Computed values

SnHgYb in P6_3mc (under biaxial strain of +1% in the (0001) plane) was studied in MACE-MPA-0 (machine-learned potential), where its strain energy equals 2.109 meV/atom and its direction-averaged in-plane stress σip (positive for tension) equals 1.276 GPa.
YHBr2 in P6_3/mmc (under biaxial strain of +1.2% in the (0001) plane) was studied in LDA, where its strain energy equals 2.319 meV/atom and its direction-averaged in-plane stress σip (positive for tension) equals 1.492 GPa.